First-principles data

According to ωB97M-V with measured sublimation enthalpies, the reaction Co(tmeda)Cl2(g) + SiH4(g) → Co(s) + CH3N(CH3)CHCHN(CH3)CH3(g) + SiCl2(g) + 3 H2(g) (tmeda: tetramethylethylenediamine) (remark: this method missed its lab check) has a heat of reaction at 298 K (ΔH) of 2.22 eV. At the r²SCAN on HSE06 geometries level, Y on Hf's site in HfO2 (Pca21) (charge +1, spin 1, about C1 symmetry, nucleus: O with 2 Hf at 2.02 to 2.12 Å and 1 Y at 2.41 Å, 2.33 Å from the atom with the most spin) (remark: a lower, rearranged state exists; the defect's images may have set the spin's place; the electron may be partly the host's own) shows a ¹⁷O nuclear quadrupole coupling e²Qq/h of -5.78 MHz and a local spin population from Voronoi analysis of 0.369 electrons. At the HSE06 on r²SCAN geometries level, an In atom (bonded to 6 O; 3.20 Å from the defect) at interstitial H (charge +1; as a hydroxyl; nearest metals In at 2.6 Å, In at 2.6 Å, In at 2.6 Å, In at 2.7 Å and In at 2.8 Å) in amorphous In2O3 (remark: such values missed their lab check, which had only other elements; a learned potential made the glass) shows a ¹¹⁵In quadrupolar coupling constant C_Q of 203 MHz. According to r²SCAN+rVV10//rev-vdW-DF2, the reaction CoCp(CO)2(g) + 2 SiH3N(CH3)2(g) → CoSi2(s) + CpH(g) + 2 HN(CH3)2(g) + 2 CO(g) + 3/2 H2(g) (remark: this method missed its lab check, putting depositions too far uphill) has a reaction energy (electronic) of 0.57 eV, a thermodynamic driving force as ΔG of reaction at 200 °C, each gas at 1 bar of -1.51 eV, a thermodynamic driving force as ΔG of reaction at 300 °C, each gas at 1 bar of -1.94 eV and a thermodynamic driving force as ΔG of reaction at 400 °C, each gas at 1 bar of -2.36 eV.